Relaxed structures from a DFT study of the reaction SiH2Cl2(g) → SiH2Cl* + Cl* (dissociative adsorption; SiH2Cl goes to the Ge atom and Cl to the Ga atom) at the two atoms of one dimer (bare Ge and bare Ga) on otherwise H-covered Ge(001)-2×1

They can include metastable forms and reference structures, such as a clean host or a free molecule. Learned potentials proposed many of the starting structures, and made any amorphous part.

A slab (Cl2GaGe111H48Si, net moment 1 μB), relaxed in r2SCAN+rVV10 with the first 64 atoms held:
163
Lattice="16.001 0 0 0 16.001 0 0 0 27.5" pbc="T T F"
H 2 0.829 6
H 6 0.829 6
H 10.001 0.829 6
H 14.001 0.829 6
H 2 3.171 6
H 6 3.171 6
H 10.001 3.171 6
H 14.001 3.171 6
H 2 4.829 6
H 6 4.829 6
H 10.001 4.829 6
H 14.001 4.829 6
H 2 7.171 6
H 6 7.171 6
H 10.001 7.171 6
H 14.001 7.171 6
H 2 8.83 6
H 6 8.83 6
H 10.001 8.83 6
H 14.001 8.83 6
H 2 11.172 6
H 6 11.172 6
H 10.001 11.172 6
H 14.001 11.172 6
H 2 12.83 6
H 6 12.83 6
H 10.001 12.83 6
H 14.001 12.83 6
H 2 15.172 6
H 6 15.172 6
H 10.001 15.172 6
H 14.001 15.172 6
Ge 2 2 7
Ge 6 2 7
Ge 10.001 2 7
Ge 14.001 2 7
Ge 2 6 7
Ge 6 6 7
Ge 10.001 6 7
Ge 14.001 6 7
Ge 2 10.001 7
Ge 6 10.001 7
Ge 10.001 10.001 7
Ge 14.001 10.001 7
Ge 2 14.001 7
Ge 6 14.001 7
Ge 10.001 14.001 7
Ge 14.001 14.001 7
Ge 0 2 8.414
Ge 4 2 8.414
Ge 8.001 2 8.414
Ge 12.001 2 8.414
Ge 0 6 8.414
Ge 4 6 8.414
Ge 8.001 6 8.414
Ge 12.001 6 8.414
Ge 0 10.001 8.414
Ge 4 10.001 8.414
Ge 8.001 10.001 8.414
Ge 12.001 10.001 8.414
Ge 0 14.001 8.414
Ge 4 14.001 8.414
Ge 8.001 14.001 8.414
Ge 12.001 14.001 8.414
Ge 4.03 -0.001 9.819
Ge 7.967 0 9.818
Ge 12.033 0 9.822
Ge 15.968 0 9.822
Ge 4.028 3.998 9.817
Ge 7.978 4.003 9.824
Ge 12.032 4.004 9.83
Ge 15.969 3.999 9.821
Ge 4.032 8 9.821
Ge 7.976 8 9.829
Ge 12.032 7.999 9.831
Ge 15.963 8 9.828
Ge 4.028 12.004 9.816
Ge 7.972 12.001 9.819
Ge 12.031 11.998 9.827
Ge 15.97 12.003 9.818
Ge 9.999 0.002 11.14
Ge 1.999 3.998 11.146
Ge 1.999 7.997 11.147
Ge 2 12.003 11.143
Ge 2 15.998 11.146
Ge 10.003 4.015 11.17
Ge 10.005 8 11.171
Ge 9.995 11.998 11.157
Ge 14.002 0.001 11.322
Ge 5.999 3.99 11.301
Ge 14.007 4 11.323
Ge 6 8.001 11.316
Ge 13.997 7.996 11.339
Ge 5.997 12.011 11.302
Ge 14.008 12.004 11.317
Ge 5.998 15.999 11.312
Ge 2.002 1.997 12.507
Ge 9.999 1.997 12.506
Ge 1.999 5.996 12.513
Ge 2.005 10.002 12.503
Ge 10.014 9.998 12.544
Ge 1.999 13.999 12.511
Ge 9.997 14.007 12.506
Ge 10.029 6.017 12.57
Ge 6.001 1.995 12.769
Ge 14 2 12.786
Ge 6 5.983 12.754
Ge 14 5.987 12.803
Ge 5.998 10.019 12.755
Ge 13.999 10.012 12.785
Ge 5.999 14.002 12.773
Ge 13.999 14.001 12.784
Ge 3.898 5.986 14.048
Ge 3.896 10.012 14.049
Ge 0.123 1.997 14.069
Ge 3.889 1.993 14.06
Ge 8.113 1.994 14.06
Ge 11.876 1.987 14.069
Ge 0.126 5.99 14.088
Ge 8.077 6.007 14.08
Ge 0.127 10.005 14.065
Ge 8.08 9.993 14.076
Ge 11.914 10.039 14.117
Ge 0.118 14.001 14.073
Ge 3.885 14 14.066
Ge 8.114 14.004 14.063
Ge 11.877 14.014 14.068
Ge 11.93 5.963 14.164
Ga 11.071 8.012 15.142
Ge 0.759 -0.001 15.332
Ge 3.254 -0.002 15.328
Ge 8.744 -0.001 15.329
Ge 11.238 -0.001 15.332
Ge 0.779 3.986 15.336
Ge 3.27 3.994 15.322
Ge 8.728 3.995 15.321
Ge 11.222 3.957 15.347
Ge 0.824 8.004 15.303
Ge 3.31 7.999 15.301
Ge 0.763 12 15.331
Ge 3.258 11.999 15.327
Ge 8.734 12.001 15.321
Ge 11.23 12.033 15.333
Ge 8.604 8 15.398
H 13.97 8.443 16.038
H 3.83 8.002 16.748
H 0.225 0.001 16.775
H 3.792 0.001 16.769
H 8.204 0 16.769
H 11.775 -0.001 16.774
H 11.731 3.923 16.798
H 0.27 3.955 16.786
H 3.812 3.998 16.762
H 8.191 3.976 16.763
H 0.353 8.026 16.778
H 0.228 11.992 16.776
H 3.797 11.994 16.768
H 8.202 12.017 16.765
H 11.759 12.044 16.78
Si 13.781 7.97 17.418
Cl 14.153 5.981 17.578
Cl 11.748 8.25 17.787
H 14.5 8.723 18.456

A slab (Cl2GaGe111H48Si, net moment 1 μB), relaxed in r2SCAN+rVV10 with the first 64 atoms held:
163
Lattice="16.001 0 0 0 16.001 0 0 0 27.5" pbc="T T F"
H 2 0.829 6
H 6 0.829 6
H 10.001 0.829 6
H 14.001 0.829 6
H 2 3.171 6
H 6 3.171 6
H 10.001 3.171 6
H 14.001 3.171 6
H 2 4.829 6
H 6 4.829 6
H 10.001 4.829 6
H 14.001 4.829 6
H 2 7.171 6
H 6 7.171 6
H 10.001 7.171 6
H 14.001 7.171 6
H 2 8.83 6
H 6 8.83 6
H 10.001 8.83 6
H 14.001 8.83 6
H 2 11.172 6
H 6 11.172 6
H 10.001 11.172 6
H 14.001 11.172 6
H 2 12.83 6
H 6 12.83 6
H 10.001 12.83 6
H 14.001 12.83 6
H 2 15.172 6
H 6 15.172 6
H 10.001 15.172 6
H 14.001 15.172 6
Ge 2 2 7
Ge 6 2 7
Ge 10.001 2 7
Ge 14.001 2 7
Ge 2 6 7
Ge 6 6 7
Ge 10.001 6 7
Ge 14.001 6 7
Ge 2 10.001 7
Ge 6 10.001 7
Ge 10.001 10.001 7
Ge 14.001 10.001 7
Ge 2 14.001 7
Ge 6 14.001 7
Ge 10.001 14.001 7
Ge 14.001 14.001 7
Ge 0 2 8.414
Ge 4 2 8.414
Ge 8.001 2 8.414
Ge 12.001 2 8.414
Ge 0 6 8.414
Ge 4 6 8.414
Ge 8.001 6 8.414
Ge 12.001 6 8.414
Ge 0 10.001 8.414
Ge 4 10.001 8.414
Ge 8.001 10.001 8.414
Ge 12.001 10.001 8.414
Ge 0 14.001 8.414
Ge 4 14.001 8.414
Ge 8.001 14.001 8.414
Ge 12.001 14.001 8.414
Ge 4.029 0 9.821
Ge 7.963 -0.001 9.818
Ge 12.032 0 9.82
Ge 15.97 0 9.821
Ge 4.032 3.999 9.821
Ge 7.973 4.004 9.827
Ge 12.03 4.003 9.826
Ge 15.974 3.998 9.817
Ge 4.034 8 9.823
Ge 7.973 7.999 9.832
Ge 12.03 8 9.828
Ge 15.966 8 9.826
Ge 4.032 12.002 9.82
Ge 7.968 12 9.822
Ge 12.029 11.999 9.825
Ge 15.974 12.004 9.816
Ge 1.999 0 11.149
Ge 2.001 3.999 11.147
Ge 2 8.001 11.147
Ge 2.001 12.002 11.146
Ge 9.995 15.998 11.136
Ge 10 4.014 11.168
Ge 10.004 8.001 11.171
Ge 9.994 11.996 11.157
Ge 5.996 -0.001 11.317
Ge 5.999 3.999 11.318
Ge 14.009 3.992 11.308
Ge 6 8 11.326
Ge 13.997 7.999 11.329
Ge 5.998 12.002 11.317
Ge 14.01 12.01 11.305
Ge 14.003 15.999 11.316
Ge 1.998 2.001 12.512
Ge 9.992 1.993 12.499
Ge 2.004 6 12.509
Ge 2.002 10.002 12.508
Ge 10.012 9.997 12.543
Ge 1.999 14.001 12.511
Ge 9.997 14.004 12.506
Ge 10.02 6.017 12.567
Ge 5.995 1.998 12.777
Ge 14.003 1.997 12.775
Ge 5.999 5.994 12.783
Ge 14.008 5.98 12.774
Ge 6 10.007 12.783
Ge 14.008 10.021 12.765
Ge 5.997 14.001 12.779
Ge 14.001 14.001 12.778
Ge 11.878 1.971 14.047
Ge 0.115 1.999 14.073
Ge 3.88 1.999 14.071
Ge 8.113 1.991 14.062
Ge 11.942 5.946 14.129
Ge 0.121 5.998 14.063
Ge 3.882 5.999 14.07
Ge 8.092 6.023 14.109
Ge 0.117 10.009 14.06
Ge 3.882 10.003 14.067
Ge 8.097 9.978 14.101
Ge 11.93 10.052 14.088
Ge 0.116 14.001 14.071
Ge 3.881 14 14.07
Ge 8.115 14 14.065
Ge 11.88 14.009 14.063
Ga 11.16 8.011 15.119
Ge 0.752 -0.001 15.332
Ge 3.247 -0.001 15.332
Ge 11.231 3.942 15.316
Ge 0.754 4.001 15.331
Ge 3.249 4 15.334
Ge 8.736 3.991 15.322
Ge 0.748 8.006 15.315
Ge 3.245 8.002 15.327
Ge 0.752 12.001 15.331
Ge 3.247 12.001 15.332
Ge 8.744 12 15.326
Ge 11.239 12.029 15.33
Ge 8.748 15.997 15.33
Ge 11.242 15.995 15.326
Ge 8.678 8.002 15.444
H 14.049 6.007 16.577
H 0.216 -0.001 16.775
H 3.782 0 16.775
H 8.212 -0.001 16.772
H 11.786 0.006 16.766
H 11.763 3.896 16.761
H 0.213 4.007 16.774
H 3.782 4 16.777
H 8.225 3.963 16.774
H 0.212 8.011 16.76
H 3.768 8.003 16.774
H 0.214 11.996 16.772
H 3.783 12.001 16.774
H 8.22 12.024 16.773
H 11.777 12.034 16.772
Cl 12.643 8.345 17.518
Si 13.464 6.468 17.848
H 12.38 5.62 18.363
Cl 14.917 6.637 19.259

A slab (Cl2GaGe111H48Si, net moment 1 μB), relaxed in r2SCAN+rVV10 with the first 64 atoms held:
163
Lattice="16.001 0 0 0 16.001 0 0 0 27.5" pbc="T T F"
H 2 0.829 6
H 6 0.829 6
H 10.001 0.829 6
H 14.001 0.829 6
H 2 3.171 6
H 6 3.171 6
H 10.001 3.171 6
H 14.001 3.171 6
H 2 4.829 6
H 6 4.829 6
H 10.001 4.829 6
H 14.001 4.829 6
H 2 7.171 6
H 6 7.171 6
H 10.001 7.171 6
H 14.001 7.171 6
H 2 8.83 6
H 6 8.83 6
H 10.001 8.83 6
H 14.001 8.83 6
H 2 11.172 6
H 6 11.172 6
H 10.001 11.172 6
H 14.001 11.172 6
H 2 12.83 6
H 6 12.83 6
H 10.001 12.83 6
H 14.001 12.83 6
H 2 15.172 6
H 6 15.172 6
H 10.001 15.172 6
H 14.001 15.172 6
Ge 2 2 7
Ge 6 2 7
Ge 10.001 2 7
Ge 14.001 2 7
Ge 2 6 7
Ge 6 6 7
Ge 10.001 6 7
Ge 14.001 6 7
Ge 2 10.001 7
Ge 6 10.001 7
Ge 10.001 10.001 7
Ge 14.001 10.001 7
Ge 2 14.001 7
Ge 6 14.001 7
Ge 10.001 14.001 7
Ge 14.001 14.001 7
Ge 0 2 8.414
Ge 4 2 8.414
Ge 8.001 2 8.414
Ge 12.001 2 8.414
Ge 0 6 8.414
Ge 4 6 8.414
Ge 8.001 6 8.414
Ge 12.001 6 8.414
Ge 0 10.001 8.414
Ge 4 10.001 8.414
Ge 8.001 10.001 8.414
Ge 12.001 10.001 8.414
Ge 0 14.001 8.414
Ge 4 14.001 8.414
Ge 8.001 14.001 8.414
Ge 12.001 14.001 8.414
Ge 4.029 0 9.821
Ge 7.964 0.001 9.818
Ge 12.032 0 9.82
Ge 15.97 0.001 9.82
Ge 4.032 3.999 9.82
Ge 7.969 4.001 9.823
Ge 12.029 4.002 9.824
Ge 15.974 3.997 9.816
Ge 4.034 8.001 9.823
Ge 7.973 8.002 9.832
Ge 12.031 8.001 9.828
Ge 15.966 8.001 9.826
Ge 4.033 12.001 9.821
Ge 7.974 11.997 9.827
Ge 12.029 11.998 9.826
Ge 15.974 12.003 9.817
Ge 1.999 0 11.149
Ge 9.995 0.003 11.137
Ge 2.001 3.998 11.146
Ge 2 8 11.146
Ge 2.002 12.002 11.146
Ge 9.996 4.006 11.157
Ge 10.004 8 11.171
Ge 10.001 11.987 11.168
Ge 5.996 0.001 11.317
Ge 14.002 0.002 11.316
Ge 5.998 4 11.317
Ge 14.009 3.991 11.305
Ge 6 8 11.326
Ge 13.997 8.002 11.329
Ge 5.999 12.002 11.318
Ge 14.009 12.009 11.308
Ge 1.999 2 12.511
Ge 9.997 1.997 12.506
Ge 2.001 5.998 12.508
Ge 10.01 6.004 12.543
Ge 2.004 10.001 12.508
Ge 1.998 14 12.511
Ge 9.992 14.008 12.5
Ge 10.02 9.985 12.566
Ge 5.998 2 12.778
Ge 14 2 12.778
Ge 5.999 5.995 12.783
Ge 14.007 5.98 12.765
Ge 5.999 10.006 12.783
Ge 14.008 10.021 12.774
Ge 5.996 14.003 12.777
Ge 14.003 14.005 12.775
Ge 11.878 14.03 14.049
Ge 0.116 2 14.07
Ge 3.881 2 14.07
Ge 8.115 2.001 14.065
Ge 11.88 1.992 14.063
Ge 11.928 5.95 14.088
Ge 0.116 5.992 14.06
Ge 3.881 5.998 14.067
Ge 8.095 6.024 14.102
Ge 0.12 10.004 14.062
Ge 3.882 10.001 14.069
Ge 8.092 9.977 14.11
Ge 11.943 10.055 14.129
Ge 0.116 14.002 14.071
Ge 3.881 14.001 14.07
Ge 8.113 14.01 14.062
Ga 11.159 7.991 15.118
Ge 0.752 0.001 15.332
Ge 3.247 0.001 15.331
Ge 8.748 0.004 15.33
Ge 11.242 0.006 15.327
Ge 0.752 4 15.331
Ge 3.247 4 15.331
Ge 8.743 4.001 15.326
Ge 11.238 3.974 15.33
Ge 0.748 7.995 15.313
Ge 3.244 7.999 15.325
Ge 0.755 12 15.329
Ge 3.249 12.001 15.332
Ge 8.736 12.009 15.323
Ge 11.231 12.059 15.318
Ge 8.679 7.999 15.446
H 14.062 9.97 16.558
H 0.216 -0.001 16.774
H 3.781 0 16.774
H 8.212 0 16.772
H 0.214 4.002 16.772
H 3.782 4.001 16.774
H 8.219 3.975 16.773
H 11.777 3.97 16.772
H 0.214 7.991 16.758
H 3.762 8.001 16.774
H 0.215 11.995 16.772
H 3.781 12.002 16.776
H 8.223 12.037 16.774
H 11.763 12.103 16.763
H 11.785 15.997 16.767
Cl 12.642 7.65 17.523
Si 13.488 9.519 17.837
H 12.42 10.38 18.363
Cl 14.959 9.34 19.228
